- Si, interstitial Ti, charge +2, spin 1, about C3v symmetry, nucleus: Si with 4 Si at 2.35 to 2.36 Å, 5.95 Å from the atom with the most spin, mean of 3 alike: PBEsol on HSE06 geometries net unpaired spin inside the atomic Voronoi polyhedron 0.004 electrons